Simulation summary

We ran PBEsol (partly with r2SCAN force constants) + T-matrix and Boltzmann transport on the Ti_Si defect in 3C-silicon carbide in F-43m (charge q = 0, n_def = 1×10²⁰ cm⁻³) (remark: the same calculation in r2SCAN missed its lab check; may not be converged in the phonon mesh; from a small supercell, whose images affect the defect strongly) and found that its κ_lat(200 K) is 398 W/(m K), its κ_lat(400 K) is 195 W/(m K) and its κ_lat(600 K) is 134 W/(m K).